ZrTi4N6 (space group Cmcm) by r²SCAN => D_calc 5.48 g/cm^3, energy relative to competing phases 0 meV/atom, cohesive energy E_c 6.66 eV atom⁻¹, density of states at the Fermi energy 0.35 per eV per atom